compound	symmetry	case	theory	remark	result
sinoite (disilicon dinitride oxide)	-	hydrogen interstitial, charge-state-specific ground-state geometry	HSE06	not checked against measurements	thermodynamic transition level ε(+1/-1) relative to the valence band maximum at a hydrostatic volumetric strain of -1.5% 3.859 eV; thermodynamic transition level ε(+1/-1) relative to the valence band maximum at a hydrostatic volumetric strain of +1.5% 3.750 eV; defect level E(+1/-1) − Ev, (001) biaxial strain of -2% 4.004 eV; defect level E(+1/-1) − Ev, (001) biaxial strain of +2% 3.683 eV; ε(+1/-1) − E_VBM under [100] uniaxial stress at -1% strain 3.853 eV; ε(+1/-1) − E_VBM under [100] uniaxial stress at +1% strain 3.743 eV
4H-silicon carbide	P63mc	carbon vacancy next to the hydrogen interstitial, charge-state-specific ground-state geometry	HSE06	not checked against measurements	thermodynamic transition level ε(+3/+1) relative to the valence band maximum at a hydrostatic volumetric strain of -1.5% 0.800 eV; thermodynamic transition level ε(+3/+1) relative to the valence band maximum at a hydrostatic volumetric strain of +1.5% 0.848 eV; CTL (+3/+1) from the valence band edge at -1% strain, [100] uniaxial loading, most favourable orientation 0.696 eV; CTL (+3/+1) from the valence band edge at +1% strain, [100] uniaxial loading, most favourable orientation 0.793 eV
wurtzite aluminum nitride	-	boron dopant on an aluminum site next to a lithium dopant on an aluminum site, charge-state-specific ground-state geometry	HSE06	not checked against measurements	thermodynamic transition level ε(0/-1) relative to the valence band maximum at a hydrostatic volumetric strain of -1.5% 1.157 eV; thermodynamic transition level ε(0/-1) relative to the valence band maximum at a hydrostatic volumetric strain of +1.5% 1.160 eV; defect level E(0/-1) − Ev, (001) biaxial strain of -2% 1.272 eV; defect level E(0/-1) − Ev, (001) biaxial strain of +2% 1.020 eV; CTL (0/-1) from the valence band edge at -1% strain, [100] uniaxial loading, most favourable orientation 1.189 eV; CTL (0/-1) from the valence band edge at +1% strain, [100] uniaxial loading, most favourable orientation 1.127 eV
C	Fd-3m	O on C's site next to O on C's site, in its lowest form at each charge	HSE06	-	thermodynamic transition level ε(+2/+1) relative to the valence band maximum at a hydrostatic volumetric strain of -1.5% 1.665 eV; thermodynamic transition level ε(+2/+1) relative to the valence band maximum at a hydrostatic volumetric strain of +1.5% 1.534 eV; thermodynamic transition level +2/+1 above the valence band edge for -2% biaxial strain on (001), in the most stable defect orientation 1.334 eV; thermodynamic transition level +2/+1 above the valence band edge for +2% biaxial strain on (001), in the most stable defect orientation 1.057 eV; CTL (+2/+1) from the valence band edge at -1% strain, [110] uniaxial loading, most favourable orientation 1.495 eV; CTL (+2/+1) from the valence band edge at +1% strain, [110] uniaxial loading, most favourable orientation 1.538 eV
α-quartz SiO2	P3221	Sb on Si's site, in its lowest form at each charge	HSE06	the supercell may bias an open shell's anisotropy; not checked against measurements	thermodynamic transition level ε(0/-1) relative to the valence band maximum at a hydrostatic volumetric strain of -1.5% 4.099 eV; thermodynamic transition level ε(0/-1) relative to the valence band maximum at a hydrostatic volumetric strain of +1.5% 4.016 eV; defect level E(0/-1) − Ev, (001) biaxial strain of -2% 4.145 eV; CTL (0/-1) from the valence band edge at -1% strain, [100] uniaxial loading, most favourable orientation 4.085 eV; CTL (0/-1) from the valence band edge at +1% strain, [100] uniaxial loading, most favourable orientation 4.025 eV
baddeleyite-type hafnium oxide	-	mercury dopant on a hafnium site, charge-state-specific ground-state geometry	HSE06	the supercell may bias an open shell's anisotropy; not checked against measurements	thermodynamic transition level ε(-1/-2) relative to the valence band maximum at a hydrostatic volumetric strain of -1.5% 1.467 eV; defect level E(-1/-2) − Ev, (001) biaxial strain of -2% 1.585 eV; ε(-1/-2) − E_VBM under [100] uniaxial stress at -1% strain 1.452 eV; ε(-1/-2) − E_VBM under [100] uniaxial stress at +1% strain 1.390 eV
InGaZnO4	P2/m	N on O's site next to N on O's site, with its cations ordered, in its lowest form at each charge	HSE06	the pair may not be bound; the supercell may bias an open shell's anisotropy; not checked against measurements	thermodynamic transition level ε(-1/-2) relative to the valence band maximum at a hydrostatic volumetric strain of -1.5% 2.331 eV; thermodynamic transition level ε(-1/-2) relative to the valence band maximum at a hydrostatic volumetric strain of +1.5% 2.376 eV; defect level E(-1/-2) − Ev, (001) biaxial strain of -2% 2.498 eV; defect level E(-1/-2) − Ev, (001) biaxial strain of +2% 2.155 eV; ε(-1/-2) − E_VBM under [100] uniaxial stress at -1% strain 2.388 eV; ε(-1/-2) − E_VBM under [100] uniaxial stress at +1% strain 2.315 eV
diamond cubic silicon	-	substitutional titanium, charge-state-specific ground-state geometry	HSE06	-	thermodynamic transition level ε(0/-1) relative to the valence band maximum at a hydrostatic volumetric strain of -1.5% 0.952 eV; thermodynamic transition level ε(0/-1) relative to the valence band maximum at a hydrostatic volumetric strain of +1.5% 0.936 eV; thermodynamic transition level 0/-1 above the valence band edge for -2% biaxial strain on (001), in the most stable defect orientation 0.790 eV; thermodynamic transition level 0/-1 above the valence band edge for +2% biaxial strain on (001), in the most stable defect orientation 0.709 eV; CTL (0/-1) from the valence band edge at -1% strain, [110] uniaxial loading, most favourable orientation 0.858 eV; CTL (0/-1) from the valence band edge at +1% strain, [110] uniaxial loading, most favourable orientation 0.894 eV
α-alumina	R-3c	fluorine dopant on an oxygen site next to a fluorine dopant on an oxygen site, charge-state-specific ground-state geometry	HSE06	the pair may not be bound; its two charges lie on unlike sites or axes; not checked against measurements	thermodynamic transition level ε(+2/0) relative to the valence band maximum at a hydrostatic volumetric strain of -1.5% 6.706 eV; thermodynamic transition level ε(+2/0) relative to the valence band maximum at a hydrostatic volumetric strain of +1.5% 6.554 eV; defect level E(+2/0) − Ev, (001) biaxial strain of -2% 6.827 eV; defect level E(+2/0) − Ev, (001) biaxial strain of +2% 6.187 eV; CTL (+2/0) from the valence band edge at -1% strain, [100] uniaxial loading, most favourable orientation 6.651 eV; CTL (+2/0) from the valence band edge at +1% strain, [100] uniaxial loading, most favourable orientation 6.545 eV
cubic indium oxide	-	iron dopant on an indium site, charge-state-specific ground-state geometry	HSE06	the supercell may bias an open shell's anisotropy; not checked against measurements	thermodynamic transition level ε(+1/0) relative to the valence band maximum at a hydrostatic volumetric strain of -1.5% 0.770 eV; thermodynamic transition level ε(+1/0) relative to the valence band maximum at a hydrostatic volumetric strain of +1.5% 0.743 eV; thermodynamic transition level +1/0 above the valence band edge for -2% biaxial strain on (001), in the most stable defect orientation 0.756 eV; thermodynamic transition level +1/0 above the valence band edge for +2% biaxial strain on (001), in the most stable defect orientation 0.735 eV; CTL (+1/0) from the valence band edge at -1% strain, [110] uniaxial loading, most favourable orientation 0.797 eV; CTL (+1/0) from the valence band edge at +1% strain, [110] uniaxial loading, most favourable orientation 0.792 eV
wurtzite gallium nitride	-	gallium antisite on the nitrogen site, charge-state-specific ground-state geometry	HSE06	not checked against measurements	thermodynamic transition level ε(+1/0) relative to the valence band maximum at a hydrostatic volumetric strain of -1.5% 2.165 eV; thermodynamic transition level ε(+1/0) relative to the valence band maximum at a hydrostatic volumetric strain of +1.5% 2.143 eV; defect level E(+1/0) − Ev, (001) biaxial strain of -2% 1.902 eV; defect level E(+1/0) − Ev, (001) biaxial strain of +2% 2.212 eV; CTL (+1/0) from the valence band edge at -1% strain, [100] uniaxial loading, most favourable orientation 2.076 eV; CTL (+1/0) from the valence band edge at +1% strain, [100] uniaxial loading, most favourable orientation 2.153 eV
HZO	Pc	carbon dopant on an oxygen site next to a silicon dopant on a hafnium site, alloy with ordered site occupancies, energetically preferred defect structure taken separately for each charge	HSE06	the supercell may bias an open shell's anisotropy; its two charges lie on unlike sites or axes; a charge isn't stable at this strain; not checked against measurements	thermodynamic transition level ε(+1/-2) relative to the valence band maximum at a hydrostatic volumetric strain of -1.5% 3.556 eV; defect level E(+1/-2) − Ev, (001) biaxial strain of -2% 3.635 eV; defect level E(+1/-2) − Ev, (001) biaxial strain of +2% 3.414 eV